La<sub>2</sub>NiAg (R3m) | DFT (PBEsol) | enthalpy of formation: -0.14 eV per atom
Ba<sub>2</sub>HFCl<sub>2</sub> (P-4m2) | optB88-vdW | bulk modulus B<sub>0</sub>: 45 GPa
CsIrSe<sub>2</sub> (P-3m1) | r2SCAN+D3(BJ)-ATM (remark: without LO-TO splitting) | highest Γ-point phonon frequency: 212 cm⁻¹
Ba2Sr2SSe3 (Pmmm) | HSEsol (remark: doubtful: it includes the strain energy of another functional's geometry) | mixing energy relative to Ba<sub>4</sub>SSe<sub>3</sub> and Sr<sub>4</sub>SSe<sub>3</sub> in the Pmmm structure: 25.57 meV atom⁻¹